First-principles data

r²SCAN on HSE06 geometries run on alpha-quartz SiO2 in P3221, interstitial F next to interstitial H, charge +1, spin 1/2, about C1 symmetry, nucleus: F with 1 Si at 1.63 Å, part of the defect, 2.08 Å from the atom with the most spin (remark: HSE06, which gave the structure, may spread the hole too far; in a test radical the isotropic part was over 25% off the all-electron value) finished: ¹⁹F isotropic hyperfine interaction A_iso = 236 MHz, anisotropic ¹⁹F hyperfine constant b (A∥ = a + 2b) = 297 MHz